Simulation summary

With r2SCAN, we obtain for tetragonal Hf<sub>3</sub>Si<sub>2</sub>(100) (No. 127) (film thickness 7.0 Å) an electronic DOS in a window of about ±0.2 eV centered on the Fermi energy of 0.991 states/eV per atom.